Computed values

At the DFT (PBEsol) level, Fe [Fm-3m] (+4.5% biaxial strain in the (110) plane) (remark: doubtful) shows a D(E) averaged from about 0.2 eV below to about 0.2 eV above E_F of 1.684 states/eV per atom, a strain-induced change in total energy of 65.57 meV/atom and an average in-plane stress (tensile positive) of 17.77 GPa.
According to WC, RuMnCoSi [F-43m] has a D(E) averaged from about 0.2 eV below to about 0.2 eV above E_F of 0.520 states/eV per atom, an average v_F of 1.754 10⁵ m/s, a spin polarisation near the Fermi level of 97.45 % and a maximum site-projected spin moment of 2.880 Bohr magnetons.
According to r2SCAN meta-GGA, InAlO3 [Pm-3m, cubic] has a D(E) averaged from about 0.2 eV below to about 0.2 eV above E_F of 0.162 states/eV per atom, an arithmetic mean of the Voigt and Reuss shear moduli of 102.4 GPa, a Young's modulus (Voigt–Reuss–Hill average) of 263.5 GPa, a second-order elastic constant C11 of 323.0 GPa, a second-order elastic constant C12 of 147.3 GPa and a second-order elastic constant C44 of 113.4 GPa.
At the r2SCAN meta-GGA level, PdPt3Te4 [Cm, monoclinic] (under biaxial strain of +2% in the (010) plane) shows a D(E) averaged from about 0.2 eV below to about 0.2 eV above E_F of 0.493 states/eV per atom.
At the WC level, MoCoSi [P-62m, hexagonal] shows a D(E) averaged from about 0.2 eV below to about 0.2 eV above E_F of 1.107 states/eV per atom.
At the DFT-LDA level, GeBiGaS4 [I-4m2, tetragonal] (with the lattice vectors of GeBiSbS4) (remark: doubtful) shows a D(E) averaged from about 0.2 eV below to about 0.2 eV above E_F of 0.111 states/eV per atom.
According to optB86b-vdW, HfZrN [Cmmm, orthorhombic] (+2% axial strain in the [010] direction) has a D(E) averaged from about 0.2 eV below to about 0.2 eV above E_F of 0.478 states/eV per atom.
According to DFT (PBE), YFe5 [P6/mmm, hexagonal] (under biaxial strain of -2% in the (0001) plane) has a D(E) averaged from about 0.2 eV below to about 0.2 eV above E_F of 0.800 states/eV per atom, a spin polarisation near the Fermi level of 14.28 % and a maximum site-projected spin moment of 1.966 Bohr magnetons.